We ran DFT-PBE on rhombohedral ordered ScIn0.5Ga0.5O3 in R32 (R32 chemical order, 0% hetero-pairs) and found that its density is 5.204 g/cm³, its mean distance to the nearest neighbour is 2.040 Å, its lattice constant a is 5.329 Å and its lattice constant c is 28.84 Å.
When cubic LiScIr4O8 in F-43m is calculated with DFT-PBE, the density is 9.332 g/cm³, the mean distance to the nearest neighbour is 2.066 Å, the lattice constant a is 8.773 Å and the mean distance from the Sc site to its 4 nearest neighbours is 2.067 Å.